First-principles data

| Compound | Space group | Case | Theory | D(E) averaged from about 0.2 eV below to about 0.2 eV above EF [states/eV per atom] | Average vF [10⁵ m/s] | Near-EF spin polarization [%] | Highest spin moment of any atom [Bohr magnetons] |
|---|---|---|---|---|---|---|---|
| CrTiCN | R3m | on the lattice of VTiCN | revPBE | 0.593 | 2.945 | 43.88 | 2.236 |